r2SCAN+rVV10 gives Zn₂RuRe₂P₃ [Pm] an E_form of -0.18 eV/atom. r²SCAN gives Ti₇Si₃ [Cmme] a magnetic moment per atom of 0.00 μB per atom.